Computed values

With r2SCAN, we obtain for Al2CoFe in P4/mmm a formation energy from the elements of -0.38 eV/atom. Calculations on YTe2 in P4/nmm with r2SCAN+rVV10 yield a formation energy from the elements of -1.38 eV/atom. Calculations on multilayer CO2Ti2 MXene with r2SCAN+rVV10 yield a formation energy from the elements of -2.29 eV/atom. With r2SCAN, we obtain for CdLuPd2 in P4/mmm a formation energy from the elements of -0.71 eV/atom. Calculations on Ga2PHSe in P-3m1 with rev-vdW-DF2 yield a formation energy from the elements of -0.31 eV/atom. With r2SCAN+U, we obtain for Li3MoO4 in Pc a formation energy from the elements of -2.20 eV/atom. With r2SCAN, we obtain for PdAs in P63/mmc a formation energy from the elements of -0.29 eV/atom. With r2SCAN, we obtain for As2P7Sn12 in P3m1 a formation energy from the elements of 0.00 eV/atom.